First-principles data

According to r2SCAN meta-GGA, orthorhombic Al3NPAs in Imm2, #44 has a S-wave velocity of the polycrystalline material of 4.285 km/s and an elastic Debye temperature θD of 551.0 K.
According to DFT (PBEsol), Sr4Au4AsP3 in Imm2 has a S-wave velocity of the polycrystalline material of 1.755 km/s and an elastic Debye temperature θD of 201.4 K.
At the MACE-MPA-0 (machine-learned potential) level, orthorhombic Ni6BiSb in Cmmm, #65 shows a S-wave velocity of the polycrystalline material of 2.131 km/s and an elastic Debye temperature θD of 300.6 K.
At the DFT (PBEsol) level, Sn2PbZnSeTe3 in Amm2 shows a S-wave velocity of the polycrystalline material of 1.651 km/s and an elastic Debye temperature θD of 176.8 K.